DFT results

Formula, Theory, Result
surface-bound SiH3SiH on silicon-terminated TaSi2(10-12), rev-vdW-DF2, shortest bond from adsorbate Si to surface Si 2.29 Å; shortest Si–Ta bond length between adsorbate and surface 2.63 Å; shortest H–Ta bond length between adsorbate and surface 1.87 Å; longest silicon-hydrogen bond length in the adsorbate 1.78 Å; Si–Si bond length in the adsorbate 2.51 Å
cyclo[CH(SiCl2)CHCHCHCH] adsorbed on Si-terminated ZrSi2(021) (axes c < a < b), rev-vdW-DF2, shortest bond from adsorbate Si to surface Si 2.30 Å; shortest Cl–Zr bond length between adsorbate and surface 2.92 Å; shortest C–Si bond length between adsorbate and surface 1.99 Å; shortest C–Zr bond length between adsorbate and surface 2.86 Å; longest chlorine-silicon bond length in the adsorbate 2.14 Å; length of the Si–C bond in the adsorbed state 1.92 Å